Calculated properties

compound, symmetry, functional, average plasma frequency [eV]
tetragonal TaLuCN, #129, "r2SCAN+rVV10, from the Fermi surface", 4.63
tetragonal Fe2Mn2N, #123, "r2SCAN, from the Fermi surface", 3.76